Computed values

Crystal, Space group, Case, Functional, Result
Ni5Ga4Al, P4/mmm, -, HSE12s, calculated Eg 0.0 eV
(100) CsCaMnCl6 surface, C2, 6.9 Å film, PBEsol, VBM depth below vacuum 6.7 eV